At the transition-state theory with Eckart tunneling on ωB97M-V//ωB97X-D3(BJ) level, the abstraction reaction MoCl4 + SiCl3 → MoCl3 + SiCl4 in the gas phase (remark: not checked against measurements; overstated, as the saddle lies below the reactants) shows a log10 P_rxn (per collision, T = 100 °C, high-pressure limit) of -2.7, a log10 P_rxn (per collision, T = 200 °C, high-pressure limit) of -3.4, a log10 P_rxn (per collision, T = 300 °C, high-pressure limit) of -3.9 and a log10 P_rxn (per collision, T = 400 °C, high-pressure limit) of -4.2.

According to RPBE//rev-vdW-DF2, the H2* → 2H* step on Rh(111) precovered with N,N'-dimethylacetamidinate (Me-amd) at 2.5 per nm² (1.57 nm² cell, Me-amd: N,N'-dimethylacetamidinate) (remark: the clean surface's cell may differ in width) has a transition-state energy relative to that on the clean surface, both referenced to the gas phase of 0.18 eV.

At the PBEsol ΔSCF on HSE06 geometries level, a Ga atom (bonded to 3 N at 1.97 to 2.02 Å; 1.9 Å from the defect's centre; 3.4 Å into the Al0.25Ga0.75N from the interface at the Ga face (0001) of Al0.25Ga0.75N) at an N vacancy (charge 0; spin moment 1 μB; 4.0 Å into the Al0.25Ga0.75N from the interface at the Ga face (0001) of Al0.25Ga0.75N) in a stack of Al0.25Ga0.75N(0001) with an overlayer of Al2O3 (remark: atoms' shifts narrowly missed their lab check; one small model of the interface; the glass has partly ordered; the mean of any spin-split line) shows a Ga 2p CLS vs. the same atom with the defect absent of -0.38 eV.

According to RPBE//rev-vdW-DF2, H2 on Al-terminated RuAl(100) with 22.3 O atoms per nm² preadsorbed (supercell area of 1.07 nm²) (remark: the same calculation in rev-vdW-DF2 missed its lab check on clean surfaces; the surface itself rearranges; may include a further rebuilding of the surface) has an adsorbate binding energy (negative = attractive) of 0.02 eV and a ΔE_ads relative to the clean surface (positive = weaker adsorption) of 0.01 eV.

At the transition-state theory on HSE06//r²SCAN+rVV10 with r²SCAN+rVV10's prefactor level, a Fe adatom on bare MgO(100) (remark: the same calculation in r2SCAN+rVV10 missed its lab check on barriers) shows an adatom hop rate per path along the easy diffusion direction at 25 °C of 0.013 s⁻¹, an adatom hop rate per path along the easy diffusion direction at 100 °C of 9.2 s⁻¹, an adatom hop rate per path along the easy diffusion direction at 250 °C of 16000 s⁻¹ and an adatom hop rate per path along the easy diffusion direction at 400 °C of 1e+06 s⁻¹.

At the r²SCAN+rVV10 level, a surface O atom (bonded to H and 2 Al, and to Al of the adsorbate; level with the adsorbate-free surface's top heavy atom; one of 2 alike) beside the adsorbed product of the step O-H* + Al(OiPr)3 → O-Al(OiPr)2* + iPrOH on surface-hydroxylated (0001) α-Al2O3 (areal density of bridging OH = 15.3 nm⁻²) (θ = 0.73 nm⁻²) (remark: the product may have lower forms) shows a r(O-H) of 0.97 Å, a shortest O-Al bond distance of 1.86 Å, a max. O-Al bond distance of 2.10 Å and an O–Al bond length to the adsorbate of 2.00 Å.

According to harmonic transition-state theory on r²SCAN+rVV10//rev-vdW-DF2, the reaction Ru(cymene)* + O* → Ru* + cyclo[C(CH(CH3)2)CHCHC(CH3)(O)CHCH]* on Ru(10-15) (cymene: p-cymene) (remark: the same calculation in rev-vdW-DF2 missed its lab check on barriers; an adsorbate's ring lies on the surface, and has nearly left its metal; only an estimate, as no saddle converged) has a log₁₀(k1/s⁻¹), forward step, per site with θ = 1 for each adsorbed reactant, T = 200 °C of -21.8, a log₁₀(k1/s⁻¹), forward step, per site with θ = 1 for each adsorbed reactant, T = 300 °C of -15.8 and a log₁₀(k1/s⁻¹), forward step, per site with θ = 1 for each adsorbed reactant, T = 400 °C of -11.6.

According to DFT-PBEsol, an unsupported nanowire of diameter 0.47 nm with its axis along [111], made of Ni (space group Fm-3m) (10-atom repeat unit) (remark: a lower magnetic state may have been missed) has a DOS at EF of 1.58 states/(eV atom).

At the r²SCAN+rVV10 level, H-terminated 4H-SiC(000-1), one H per top C atom (0.98 nm² supercell) (remark: on the hexagonally stacked one of this polytype's two terraces) shows a valence band maximum of the slab's upper half relative to vacuum of -4.09 eV and a conduction band minimum of the slab's upper half relative to vacuum of -1.16 eV.

According to hybrid DFT (HSE06), V_N defect in the interface region of HfO2 on GaN(0001) (0.9 Å inside GaN from its N-polar (000-1) interface with HfO2 (interface 2), bonded to 3 Ga and 1 Hf) (remark: one site in one model; a metastable level; this method missed its lab check) has a (0/-1) charge transition level above the VBM of amorphous HfO2 of 3.34 eV and a (0/-1) charge transition level below the CBM of amorphous HfO2 of 2.22 eV.

According to r²SCAN with semicore states, an In atom (bonded to 5 O at 2.07 to 2.26 Å) in amorphous In-Zn oxide (In:Zn = 2:1) (defect-free, quenched sample 4) (remark: such values missed their lab check, which had only other elements; a learned potential made the glass; the sign means little, as η is near 1) has a ¹¹⁵In quadrupolar coupling constant C_Q of 268 MHz.

At the r²SCAN ΔSCF on r²SCAN+rVV10 geometries level, an O atom (in CH4InO; bonded to H and In; accepting 2 H bonds from O) of the adsorbed product of the step O-InMe2* + H2O → O-InMe(OH)* + CH4 (earlier: InMe3 binds at O-H and loses Me as CH4) on hydroxylated rutile-phase SnO2(110) with 4.7 on-top OH and 4.7 bridging OH per square nanometre (θ = 0.78 nm⁻²) (remark: its lab check passed, but had no case like this; the product may have lower forms) shows a binding energy Eb of the oxygen 1s level with respect to the vacuum level of the surface without adsorbates (calibrated to one measured line) of 537.34 eV, a binding energy offset of the oxygen 1s photoemission peak from the substrate's own peak of 1.34 eV, an initial-state contribution to the substrate-referenced oxygen 1s binding-energy shift of 0.01 eV and a relaxation contribution to the O 1s chemical shift with respect to the substrate peak of 1.33 eV.